We ran transition-state theory on optB88-vdW//r²SCAN+rVV10 on the reaction [C4H3S]* + Mo(CO)6 → [C4H3S]Mo(CO)5* + CO at a full inhibitor layer of thiophene (bound by thiophene → C4H3S* + ½ H2; 3.9 per nm²) on bare TiN(100) slab (surface cell area 1.78 nm², p = 10 Pa) (remark: not checked against measurements; its electronic state is in doubt; with estimated vibrations) and found that its Arrhenius activation energy E$_a$ with the adsorbed state as initial state, T = 250 °C is 1.12 eV and its decadic logarithm of the rate coefficient in s⁻¹ for reaction out of the adsorbed state at 250 °C is -0.2.
We ran transition-state theory on optB88-vdW//r²SCAN+rVV10 on the reaction [C4H7O2]* + Hf(NMe2)4 → NMe2* + [C4H7O2]Hf(NMe2)3* (Hf(NMe2)4 = tetrakis(dimethylamido)hafnium) at a full inhibitor layer of butanoic acid (bound by nPrCOOH → C4H7O2* + ½ H2; 6.1 per nm²) on clean Cu(111) (surface cell area 1.48 nm², p = 10 Pa) (remark: not checked against measurements; a surface atom is drawn up, over an unknown barrier; from a constrained structure, not a true saddle; with estimated vibrations) and found that its Arrhenius activation energy E$_a$ with the adsorbed state as initial state, T = 250 °C is 3.56 eV, its decadic logarithm of the rate coefficient in s⁻¹ for reaction out of the adsorbed state at 250 °C is -24.4 and its decadic logarithm of the reaction probability per incident molecule at 250 °C is -37.0.
We ran transition-state theory on rev-vdW-DF2//r²SCAN+rVV10 on the reaction O-H* + Hf(NMe2)4 → O-Hf(NMe2)3* + HNMe2 (Hf(NMe2)4 = tetrakis(dimethylamido)hafnium) at a full inhibitor layer of (dimethylamino)dimethyl(3,3,3-trifluoropropyl)silane (bound by SiMe2(C2H4CF3)(NMe2) + H* → SiC5H10F3* + C2H7N; 1.7 per nm²) on amorphous HfO2 with 6.7 OH per nm² (1.19 nm² cell, gas at 10 Pa) (remark: not checked against measurements; a surface atom is drawn up, over an unknown barrier; from a constrained structure, not a true saddle; one patch of a glass that a learned potential made; the top may be a constrained point on the way into the layer; with estimated vibrations) and found that its Arrhenius activation energy E$_a$ with the adsorbed state as initial state, T = 250 °C is 0.98 eV, its decadic logarithm of the rate coefficient in s⁻¹ for reaction out of the adsorbed state at 250 °C is -0.1, its log10 of the reverse rate constant in s⁻¹ at 250 °C is 8.0 and its decadic logarithm of the reaction probability per incident molecule at 250 °C is -14.0.
When the reaction [C6H6N]* + MoCl5 → Cl* + [C6H6N]MoCl4 at a full inhibitor layer of aniline (bound by aniline + OH* → C6H6N* + H2O; 4.9 per nm²), less one molecule per cell, on hydroxylated wurtzite ZnO(0001) (5.6 bridging OH/nm²) (surface cell area 1.44 nm², p = 10 Pa) is calculated with transition-state theory on HSE06-D3(BJ)//r²SCAN+rVV10 (remark: not checked against measurements; from a constrained structure, not a true saddle; its electronic state is in doubt; the adsorbed precursor is ionized, so this holds only at about one per cell; the polar slab has an unscreened field; the reference layer relaxed to a lower form; with estimated vibrations), the Arrhenius activation energy E$_a$ with the adsorbed state as initial state, T = 400 °C is 1.07 eV and the decadic logarithm of the rate coefficient in s⁻¹ for reaction out of the adsorbed state at 400 °C is 4.0.
We ran transition-state theory on optB88-vdW//r²SCAN+rVV10 on the reaction O-H* + HfCl4 → O-HfCl3* + HCl at a full inhibitor layer of (dimethylamino)dimethyl(3,3,3-trifluoropropyl)silane (bound by SiMe2(C2H4CF3)(NMe2) + H* → SiC5H10F3* + C2H7N; 2.1 per nm²) on amorphous SiO$_2$ with 4.1 OH/nm² (surface cell area 1.45 nm², p = 10 Pa) (remark: not checked against measurements; one patch of a glass that a learned potential made; the slab has a lower form; with estimated vibrations) and found that its Arrhenius activation energy E$_a$ with the adsorbed state as initial state, T = 250 °C is 0.82 eV, its decadic logarithm of the rate coefficient in s⁻¹ for reaction out of the adsorbed state at 250 °C is 5.2, its log10 of the reverse rate constant in s⁻¹ at 250 °C is 11.0 and its decadic logarithm of the reaction probability per incident molecule at 250 °C is -5.1.
We ran transition-state theory on r²SCAN+rVV10 on the reaction Ru(acac)3 → C15H20O6Ru* + H* (by C-H scission; Ru(acac)3 = tris(acetylacetonato)ruthenium) at a full inhibitor layer of butanethiol (bound by BuSH → C4H9S* + ½ H2; 5.7 per nm²) on clean Ru(0001) (surface cell area 1.57 nm², p = 10 Pa) (remark: not checked against measurements; a surface atom is drawn up, over an unknown barrier; from a constrained structure, not a true saddle; with estimated vibrations) and found that its Arrhenius activation energy E$_a$ with the adsorbed state as initial state, T = 250 °C is 4.06 eV, its log10(ν / s⁻¹) of the reaction out of the adsorbed state at 250 °C is 9.0, its decadic logarithm of the rate coefficient in s⁻¹ for reaction out of the adsorbed state at 250 °C is -30.1 and its decadic logarithm of the reaction probability per incident molecule at 250 °C is -43.4.
When the reaction SiH3(NiPr2) → SiH2(NiPr2)* + H* (SiH3(NiPr2) = (diisopropylamino)silane) at a full inhibitor layer of aniline (bound by aniline → C6H6N* + ½ H2; 2.7 per nm²) on bare W(110) (1.48 nm² cell, gas at 10 Pa) is calculated with transition-state theory on rev-vdW-DF2//r²SCAN+rVV10 (remark: not checked against measurements; a higher saddle may lie on the way; an unconfirmed saddle; with estimated vibrations), the Arrhenius activation energy E$_a$ with the adsorbed state as initial state, T = 250 °C is 0.26 eV, the decadic logarithm of the rate coefficient in s⁻¹ for reaction out of the adsorbed state at 250 °C is 10.5, the log10 of the reverse rate constant in s⁻¹ at 250 °C is 10.6 and the decadic logarithm of the reaction probability per incident molecule at 250 °C is 0.0.